DFT results

At the r2SCAN level, Ru<sub>3</sub>Cu<sub>2</sub>Al<sub>5</sub> (P2/m, No. 10) shows a mean distance from the Cu site to its 14 nearest neighbours of 2.755 Å.